DFT results

We ran HSE on Sn3SiO8 (P3) (remark: doubtful: the cell and its end members may not have kept one structure) and found that its mixing energy relative to SiO2 and SnO2 in the P6322 structure is 10.37 meV per atom.